r2SCAN with independent particles and HSE06's gap, at 589 nm run on F6GaLu [R-3], gap: HSE06, wavelength: 589, thickness: 500 finished: refractive index at 589 nm (for photon energies below the direct gap) = 1.43, Δn at 589 nm (for hν < direct E_g) = 0.001
r2SCAN with independent particles and r2SCAN's gap, at 589 nm run on tetragonal zircon BiVO4 [I41/amd], gap: own, wavelength: 589, thickness: 500 finished: refractive index at 589 nm (for photon energies below the direct gap) = 2.58, Δn at 589 nm (for hν < direct E_g) = 0.383